Calculated properties

[r²SCAN] Ca₄CdO₅ in I4/m: electron density-of-states effective mass = 0.42 mₑ, m*_DOS,h = 8.84 mₑ, smallest splitting between the lowest and next conduction bands near the conduction band minimum = 2.38 eV, minimum directional electron effective mass = 0.43 mₑ, maximum directional electron effective mass = 0.45 mₑ, energy separation between the CBM and the opposite-spin conduction band edge = 0.00 eV
[r2SCAN+rVV10] Bi₄Ti₄O₁₃Se in I4̄: calculated density = 7.00 g/cm3, cohesive energy = 5.39 eV per atom
[GGA-PBEsol] Pt2Ga3 in P63/mmc: formation energy = -0.57 eV per atom
[r²SCAN] BeB₂S₄ in I4̄2m: atomic volume = 14.0 Å³ per atom
[r2SCAN+rVV10] AgSc2AsTe2 in R-3m: mean linear thermal expansion coefficient at 300 K within the full quasi-harmonic approximation (r2SCAN) = 16.5 ×10⁻⁶ K⁻¹, percentage of the positive CTE contribution offset by negative-Grüneisen modes at 300 K (r2SCAN) = 0.00 %, (∂T/∂P)_S at 300 K (r2SCAN+vdW) = 8 K/GPa
[r²SCAN] AuHgCd₂ in I4/mmm, (301) surface: work function = 4.23 eV
[DD-r2SCANH with spin-orbit coupling] Y₂Ni₂O₇ in Fd3̄m: calculated bandgap = 1.56 eV
[r2SCAN, with independent particles] Ca₃LaSi₄ in Pmm2: thin-film extinction coefficient (k) at λ = 365 nm = 2.42, optical constant n of the film at a wavelength of 365 nm = 2.95
[r²SCAN] Ba₇Ir₆O₁₉ in C2/m: magnetic moment per atom = 0.00 μB per atom
[Meep, on r2SCAN] Lu₂Ir₅InB₂ in Cmmm: contrast of the reticle's dense line/space pattern = 96.8 %, two-pitch best-focus delta of the mask = 5.1 nm
[r2SCAN+D4] Sb2Te in P-3m1: atomic volume = 30.1 Å³ per atom
[isotropic Eliashberg theory in r2SCAN] NaMo₃N₄ in R3m: r2SCAN superconducting transition temperature from isotropic Eliashberg theory = 3.5 K
[r²SCAN] PdScTe in Pnma: formation energy = -0.86 eV per atom
[isotropic Eliashberg theory in r2SCAN] TiMo₂C₂ in P3̄m1: isotropic Migdal–Eliashberg critical temperature = 1.0 K
[r2SCAN+rVV10] ZnIn₂HfN₄ in Pmn2₁: shear modulus of elasticity = 53 GPa, Young's modulus (Y) = 144 GPa
[r2SCAN+rVV10] LiVMoO₆ in R3: magnetic moment per atom = 0.00 μB per atom